{"formula": "Rb2HgSiSe4", "sg": "I-42m", "xc": "BLYP", "lowest q = 0 optical phonon frequency ν_opt (minus sign if imaginary) [cm-1]": 36.99}
{"formula": "boron nitride", "sg": "Fmm2", "case": "[001], [100] shear strain component = +2.25%", "xc": "GFN1-xTB (tight binding)", "lowest q = 0 optical phonon frequency ν_opt (minus sign if imaginary) [cm-1]": 635.6}
{"formula": "HfNb4", "sg": "R-3m", "xc": "PET-OMAD-S (machine-learned potential)", "lowest q = 0 optical phonon frequency ν_opt (minus sign if imaginary) [cm-1]": 95.17}
{"formula": "SrCoSi6", "sg": "P4/mmm", "xc": "DFT-PBEsol", "lowest q = 0 optical phonon frequency ν_opt (minus sign if imaginary) [cm-1]": 114.8, "basal-plane resistivity due to electron-phonon scattering at 300 K [μΩ-cm]": 21.21, "phonon-limited electrical resistivity ρ_c at 300 K [μΩ-cm]": 71.88, "electron-phonon coupling constant λ": 0.496, "electron mean free path at 300 K [nm]": 7.484}
{"formula": "ZrRu3Si2", "sg": "P6/mmm", "xc": "HISS", "lowest q = 0 optical phonon frequency ν_opt (minus sign if imaginary) [cm-1]": 40.02}
{"formula": "MgTiFe4", "sg": "F-43m", "xc": "PET-OMat-S (machine-learned potential)", "lowest q = 0 optical phonon frequency ν_opt (minus sign if imaginary) [cm-1]": 175.2}
{"formula": "YCoP2", "sg": "I-4m2", "xc": "hybrid DFT (HSE06)", "lowest q = 0 optical phonon frequency ν_opt (minus sign if imaginary) [cm-1]": 170.1}
{"formula": "ZnPdNiIn", "sg": "F-43m", "xc": "DFT-PBEsol", "lowest q = 0 optical phonon frequency ν_opt (minus sign if imaginary) [cm-1]": 125.5}
{"formula": "BaPdAgCd", "sg": "R3m", "xc": "DFT-PBEsol", "lowest q = 0 optical phonon frequency ν_opt (minus sign if imaginary) [cm-1]": 55.15, "basal-plane resistivity due to electron-phonon scattering at 300 K [μΩ-cm]": 13.59, "phonon-limited electrical resistivity ρ_c at 300 K [μΩ-cm]": 42.89, "electron-phonon coupling constant λ": 0.320, "electron mean free path at 300 K [nm]": 9.948}
{"formula": "Cu2CdIn2Se5", "sg": "Cm", "xc": "GAM", "lowest q = 0 optical phonon frequency ν_opt (minus sign if imaginary) [cm-1]": 32.22}
{"formula": "SiSSe", "sg": "Ima2", "case": "at a pressure of 6 GPa", "xc": "rVV10", "lowest q = 0 optical phonon frequency ν_opt (minus sign if imaginary) [cm-1]": 113.8}
{"formula": "CuSc3As2Te2", "sg": "P-4m2", "xc": "DFT-PBEsol", "lowest q = 0 optical phonon frequency ν_opt (minus sign if imaginary) [cm-1]": 24.07}